hafnium zirconium oxide (HfZrO4) (Pc), Ge on the Hf site (Ge_Hf), ordered alloy, lowest-energy configuration for each charge state | HSE06 hybrid DFT (remark: the supercell may bias an open shell's anisotropy; not checked against measurements) | slope of the formation energy with tensile biaxial strain in the (001) plane (charge +1, Fermi level at the valence band top) -3 meV/% | slope of the formation energy with tensile strain under uniaxial stress along [100] (charge +1, Fermi level at the valence band top) -45 meV/%
hafnium oxide (HfO2) (Pca2_1), oxygen divacancy (V_O–V_O), most stable configuration of each charge state | r2SCAN meta-GGA (remark: the supercell may bias an open shell's anisotropy; not checked against measurements) | slope of the formation energy with tensile biaxial strain in the (001) plane (charge +1, Fermi level at the valence band top) 32 meV/% | slope of the formation energy with tensile strain under uniaxial stress along [100] (charge +1, Fermi level at the valence band top) 11 meV/%
alpha-Al2O3 (R-3c), interstitial Pt, in its lowest form at each charge | HSE06 hybrid DFT (remark: the supercell may bias an open shell's anisotropy; not checked against measurements) | slope of the formation energy with tensile biaxial strain in the (001) plane (charge +1, Fermi level at the valence band top) -391 meV/% | slope of the formation energy with tensile strain under uniaxial stress along [100] (charge +1, Fermi level at the valence band top, minimum over orientations) -147 meV/% | slope of the formation energy with tensile strain under uniaxial stress along [100] (charge +1, Fermi level at the valence band top, maximum over orientations) -125 meV/%
rutile O2Sn (P4_2/mnm), vacancy–N complex (V_O–N_O), most stable configuration of each charge state | DD-r2SCAN (remark: the supercell may bias an open shell's anisotropy; not checked against measurements) | slope of the formation energy with tensile biaxial strain in the (001) plane (charge +2, Fermi level at the valence band top) -2 meV/% | slope of the formation energy with tensile strain under uniaxial stress along [100] (charge +2, Fermi level at the valence band top) 0 meV/%
HfSiO4 (I41/amd), Bi on Hf's site, in its lowest form at each charge | DD-r2SCAN (remark: the supercell may bias an open shell's anisotropy; not checked against measurements) | slope of the formation energy with tensile biaxial strain in the (001) plane (charge 0) -140 meV/% | slope of the formation energy with tensile strain under uniaxial stress along [100] (charge 0) -66 meV/%
A-type La2O3, Co on the La site (Co_La), most stable configuration of each charge state | HSE06 hybrid DFT (remark: the supercell may bias an open shell's anisotropy; not checked against measurements) | slope of the formation energy with tensile biaxial strain in the (001) plane (charge -2, Fermi level at the valence band top) -110 meV/% | slope of the formation energy with tensile strain under uniaxial stress along [100] (charge -2, Fermi level at the valence band top, minimum over orientations) -27 meV/% | slope of the formation energy with tensile strain under uniaxial stress along [100] (charge -2, Fermi level at the valence band top, maximum over orientations) -11 meV/%
O4SiZr (I4_1/amd), H–vacancy complex (H_i–V_O), most stable configuration of each charge state | DD-r2SCAN (remark: the supercell may bias an open shell's anisotropy; not checked against measurements) | slope of the formation energy with tensile biaxial strain in the (001) plane (charge -2, Fermi level at the valence band top) 30 meV/% | slope of the formation energy with tensile strain under uniaxial stress along [100] (charge -2, Fermi level at the valence band top, minimum over orientations) -31 meV/% | slope of the formation energy with tensile strain under uniaxial stress along [100] (charge -2, Fermi level at the valence band top, maximum over orientations) 59 meV/%
α-quartz O2Si, Nb on the Si site (Nb_Si), most stable configuration of each charge state | r2SCAN meta-GGA (remark: the supercell may bias an open shell's anisotropy; not checked against measurements) | slope of the formation energy with tensile biaxial strain in the (001) plane (charge 0) -36 meV/% | slope of the formation energy with tensile strain under uniaxial stress along [100] (charge 0, minimum over orientations) -30 meV/% | slope of the formation energy with tensile strain under uniaxial stress along [100] (charge 0, maximum over orientations) 13 meV/%
magnesium oxide (MgO), Mg-site vacancy (V_Mg), most stable configuration of each charge state | HSE06 hybrid DFT (remark: the supercell may bias an open shell's anisotropy; not checked against measurements) | slope of the formation energy with tensile biaxial strain in the (001) plane (charge 0, minimum over orientations) -69 meV/% | slope of the formation energy with tensile biaxial strain in the (001) plane (charge 0, maximum over orientations) -15 meV/% | slope of the formation energy with tensile strain under uniaxial stress along [110] (charge 0, minimum over orientations) -33 meV/% | slope of the formation energy with tensile strain under uniaxial stress along [110] (charge 0, maximum over orientations) -7 meV/%
bixbyite In2O3 (Ia-3), Os on the In site (Os_In), most stable configuration of each charge state | DD-r2SCAN (remark: the supercell may bias an open shell's anisotropy; not checked against measurements) | slope of the formation energy with tensile biaxial strain in the (001) plane (charge +3, Fermi level at the valence band top, minimum over orientations) -19 meV/% | slope of the formation energy with tensile biaxial strain in the (001) plane (charge +3, Fermi level at the valence band top, maximum over orientations) 9 meV/% | slope of the formation energy with tensile strain under uniaxial stress along [110] (charge +3, Fermi level at the valence band top, minimum over orientations) -17 meV/% | slope of the formation energy with tensile strain under uniaxial stress along [110] (charge +3, Fermi level at the valence band top, maximum over orientations) 4 meV/%
indium gallium zinc oxide (InGaZnO4) (P2/m), Li on the Zn site (Li_Zn), cation-ordered supercell, global-minimum configuration found per charge state | HSE06 hybrid DFT (remark: the supercell may bias an open shell's anisotropy; not checked against measurements) | slope of the formation energy with tensile biaxial strain in the (001) plane (charge 0) 21 meV/% | slope of the formation energy with tensile strain under uniaxial stress along [100] (charge 0) -5 meV/%
tetragonal GeO2, vacancy–F complex (V_Ge–F_O), most stable configuration of each charge state | HSE06 hybrid DFT (remark: the supercell may bias an open shell's anisotropy; not checked against measurements) | slope of the formation energy with tensile biaxial strain in the (001) plane (charge -2, Fermi level at the valence band top) -209 meV/% | slope of the formation energy with tensile strain under uniaxial stress along [100] (charge -2, Fermi level at the valence band top, minimum over orientations) -69 meV/% | slope of the formation energy with tensile strain under uniaxial stress along [100] (charge -2, Fermi level at the valence band top, maximum over orientations) -46 meV/%
baddeleyite (O2Zr), vacancy–Al complex (V_O–Al_Zr), most stable configuration of each charge state | r2SCAN meta-GGA (remark: the supercell may bias an open shell's anisotropy; not checked against measurements) | slope of the formation energy with tensile biaxial strain in the (001) plane (charge 0) 111 meV/% | slope of the formation energy with tensile strain under uniaxial stress along [100] (charge 0) 1 meV/%
anatase O2Ti (I4_1/amd), N–Mg complex (N_O–Mg_Ti), most stable configuration of each charge state | HSE06 hybrid DFT (remark: the supercell may bias an open shell's anisotropy; not checked against measurements) | slope of the formation energy with tensile biaxial strain in the (001) plane (charge 0) -149 meV/% | slope of the formation energy with tensile strain under uniaxial stress along [100] (charge 0, minimum over orientations) -123 meV/% | slope of the formation energy with tensile strain under uniaxial stress along [100] (charge 0, maximum over orientations) 5 meV/%
monoclinic Ga2O3, vacancy–Sn complex (V_Ga–Sn_Ga), most stable configuration of each charge state | r2SCAN meta-GGA (remark: the supercell may bias an open shell's anisotropy; not checked against measurements) | slope of the formation energy with tensile biaxial strain in the (001) plane (charge 0) 26 meV/% | slope of the formation energy with tensile strain under uniaxial stress along [100] (charge 0) -38 meV/%
beta-N4Si3, Mn on the Si site (Mn_Si), most stable configuration of each charge state | DD-r2SCAN (remark: the supercell may bias an open shell's anisotropy; not checked against measurements) | slope of the formation energy with tensile biaxial strain in the (001) plane (charge -2, Fermi level at the valence band top) -270 meV/% | slope of the formation energy with tensile strain under uniaxial stress along [100] (charge -2, Fermi level at the valence band top, minimum over orientations) -119 meV/% | slope of the formation energy with tensile strain under uniaxial stress along [100] (charge -2, Fermi level at the valence band top, maximum over orientations) -27 meV/%
α-CaF2, F-site vacancy (V_F), most stable configuration of each charge state | r2SCAN meta-GGA (remark: the supercell may bias an open shell's anisotropy; not checked against measurements) | slope of the formation energy with tensile biaxial strain in the (001) plane (charge 0) -9 meV/% | slope of the formation energy with tensile strain under uniaxial stress along [110] (charge 0) -2 meV/%
cuprite (Cu2O), H–Cl complex (H_i–Cl_O), most stable configuration of each charge state | HSE06 hybrid DFT (remark: the supercell may bias an open shell's anisotropy; not checked against measurements) | slope of the formation energy with tensile biaxial strain in the (001) plane (charge +1, Fermi level at the valence band top, minimum over orientations) -37 meV/% | slope of the formation energy with tensile biaxial strain in the (001) plane (charge +1, Fermi level at the valence band top, maximum over orientations) -1 meV/% | slope of the formation energy with tensile strain under uniaxial stress along [110] (charge +1, Fermi level at the valence band top, minimum over orientations) -40 meV/% | slope of the formation energy with tensile strain under uniaxial stress along [110] (charge +1, Fermi level at the valence band top, maximum over orientations) 17 meV/%
cubic O3Y2 (Ia-3), Cl on the O site (Cl_O), most stable configuration of each charge state | r2SCAN meta-GGA (remark: the supercell may bias an open shell's anisotropy; not checked against measurements) | slope of the formation energy with tensile biaxial strain in the (001) plane (charge -1, Fermi level at the valence band top, minimum over orientations) -176 meV/% | slope of the formation energy with tensile biaxial strain in the (001) plane (charge -1, Fermi level at the valence band top, maximum over orientations) -116 meV/% | slope of the formation energy with tensile strain under uniaxial stress along [110] (charge -1, Fermi level at the valence band top, minimum over orientations) -121 meV/% | slope of the formation energy with tensile strain under uniaxial stress along [110] (charge -1, Fermi level at the valence band top, maximum over orientations) -20 meV/%